Computed values

When LaYO2Te (I4mm) (-1.6% biaxial strain in the (001) plane) is calculated with r²SCAN+rVV10, the conduction-band effective mass is 4.30 m₀. We ran PBEsol+D3 on CO2 (P4_2/mnm) and found that its conduction-band effective mass is 1.67 m₀. When Li9NO3 (Pm-3m) is calculated with HLE16, the conduction-band effective mass is 0.73 m₀. When SnHgSe2 (I-42d) is calculated with DFT-HSE06, the conduction-band effective mass is 0.42 m₀. When AlB2N3 (Cm) (at 3 GPa) is calculated with GLLB-SC, the conduction-band effective mass is 0.97 m₀. When Ag2SnTiTe4 (Fmm2) is calculated with DFT-r2SCAN (remark: doubtful), the conduction-band effective mass is 0.78 m₀. We ran r²SCAN+D3(BJ) on NaHTe (P4/nmm) and found that its conduction-band effective mass is 1.09 m₀. We ran DFT-r2SCAN on K2ScH5 (P4/mmm) (remark: doubtful) and found that its conduction-band effective mass is 1.11 m₀.